Mn3B2 (No. 127) by r²SCAN -> magnetization M 1.12 μB/atom
SrAu3Ga4 (211) (No. 123) by r²SCAN -> specific surface energy 0.85 J/m²
Na2MgH4 (No. 139) by r²SCAN+rVV10 -> bulk elastic modulus 33 GPa
Cr3Mn3Ni16Si7 (R3m) by r²SCAN -> mass density 7.19 g/cc, formation energy ΔEcp relative to the most competing phases 1 meV/atom, cohesive energy 4.86 eV/atom, electronic DOS g(EF) 0.57 per eV per atom
YFe2Ge2 (I4/mmm) by r²SCAN -> average volume per atom 16.7 Å3/atom
Ga4V2O9 (No. 12) by r²SCAN+U -> average volume per atom 10.8 Å3/atom
C15b HfNi5 by r²SCAN -> mass density 10.81 g/cc, formation energy ΔEcp relative to the most competing phases 19 meV/atom, cohesive energy 5.25 eV/atom, electronic DOS g(EF) 0.71 per eV per atom
CaH4As2O8 (P-1) by r²SCAN+rVV10 -> shear modulus G 27 GPa, E 67 GPa